Simulation summary

[DFT-r2SCAN] SrRhSi3 in #107: minimum rhodium–silicon bond distance d_min = 2.39 Å, minimum strontium–silicon bond distance d_min = 3.16 Å
[DFT-r2SCAN] Mg3Rh2PdIn3 in #189: minimum magnesium–palladium bond distance d_min = 2.66 Å, minimum magnesium–rhodium bond distance d_min = 2.76 Å, minimum rhodium–indium bond distance d_min = 2.85 Å
[DFT-r2SCAN] Mg2NbIr5B2 in #127: minimum iridium–boron bond distance d_min = 2.17 Å, minimum niobium–iridium bond distance d_min = 2.67 Å, minimum magnesium–boron bond distance d_min = 2.73 Å
[DFT-r2SCAN] TiNbB2 in #38: dNN(B–B) = 1.84 Å, minimum titanium–boron bond distance d_min = 2.38 Å, minimum niobium–boron bond distance d_min = 2.39 Å
[DFT-r2SCAN] Fe2Rh in #139: dNN(Fe–Fe) = 2.52 Å, minimum iron–rhodium bond distance d_min = 2.58 Å
[DFT-r2SCAN] Ba3Eu2MoO9 in #12: minimum molybdenum–oxygen bond distance d_min = 1.91 Å, minimum europium–oxygen bond distance d_min = 2.19 Å, minimum barium–oxygen bond distance d_min = 2.77 Å
[DFT-r2SCAN] LuFeB4 in Pbam: dNN(B–B) = 1.70 Å, minimum iron–boron bond distance d_min = 2.20 Å, minimum lutetium–boron bond distance d_min = 2.53 Å
[DFT-r2SCAN] Sc6Ga2N in #225: minimum scandium–nitrogen bond distance d_min = 2.16 Å, minimum scandium–gallium bond distance d_min = 3.10 Å